DFT results

| Formula | Space group | Method | Lattice constant a [Å] | Lattice constant b [Å] | Lattice constant c [Å] |
|---|---|---|---|---|---|
| Sc2InGaN4 | Pmm2 | PBE | 3.207 | 4.555 | 6.320 |